DFT results

HfTe2 (P-3m1) / rev-vdW-DF2 / average DOS within approximately ±0.2 eV of the Fermi level: 0.231 states/eV per atom / mean Fermi velocity ⟨v_F⟩: 4.171 10⁵ m/s / Voigt–Reuss–Hill shear modulus: 19.88 GPa / Hill Young's modulus E_H: 48.34 GPa / stiffness matrix element C11: 82.69 GPa / stiffness matrix element C12: 16.68 GPa
TiSnS4 (C2/m) / LAK (remark: doubtful) / average DOS within approximately ±0.2 eV of the Fermi level: 0.059 states/eV per atom
PtPd2NiSi4 (Pm), -2% biaxial strain in the (001) plane / LDA / average DOS within approximately ±0.2 eV of the Fermi level: 0.301 states/eV per atom / ΔE vs. the undeformed cell: 9.707 meV/atom / mean in-plane stress σ_∥ (positive = tensile): -5.290 GPa
PtCoPd (Imm2), on the lattice of FeCoPd / GGA-PBEsol / average DOS within approximately ±0.2 eV of the Fermi level: 0.959 states/eV per atom / mean Fermi velocity ⟨v_F⟩: 3.401 10⁵ m/s / spin polarization near the Fermi level: -40.74 % / largest atomic spin magnetic moment: 1.847 Bohr magnetons / Drude ħω_p (rms average over x, y and z): 6.200 eV / direction-averaged ρλ: 7.253 10⁻¹⁶ Ω m²
ThFe2 (Fd-3m), on the lattice of ThOs2 / GGA-PBEsol / average DOS within approximately ±0.2 eV of the Fermi level: 1.219 states/eV per atom / spin polarization near the Fermi level: -53.85 % / Voigt–Reuss–Hill shear modulus: 23.76 GPa / Hill Young's modulus E_H: 63.35 GPa / stiffness matrix element C11: 92.20 GPa / stiffness matrix element C12: 48.96 GPa
GeSiCSn (Pmn21, orthorhombic), [100] axis strained uniaxially by +1.5% / LDA / average DOS within approximately ±0.2 eV of the Fermi level: 0.278 states/eV per atom
Hf2ZrMoN4 (P3m1, trigonal), [11-20] axis strained uniaxially by +2.4% / GGA-PBE / average DOS within approximately ±0.2 eV of the Fermi level: 0.363 states/eV per atom
Hf4CN3 (Pm-3m, cubic) / AM05 / average DOS within approximately ±0.2 eV of the Fermi level: 0.270 states/eV per atom
TiCoIrAl (Pmmm, orthorhombic), (010) plane strained biaxially by +2% / GGA-PBE (remark: doubtful) / average DOS within approximately ±0.2 eV of the Fermi level: 0.493 states/eV per atom / ΔE vs. the undeformed cell: 10.06 meV/atom
WMoP2Cl2 (P-6m2, hexagonal) / LDA / average DOS within approximately ±0.2 eV of the Fermi level: 0.684 states/eV per atom
Ti2InN (P63/mmc), +3% uniaxial strain along [0001] / r²SCAN / average DOS within approximately ±0.2 eV of the Fermi level: 0.470 states/eV per atom / ΔE vs. the undeformed cell: 7.478 meV/atom / σ (uniaxial, tension positive): 6.025 GPa
CuC2N2S2 (P-1) / LDA / average DOS within approximately ±0.2 eV of the Fermi level: 0.253 states/eV per atom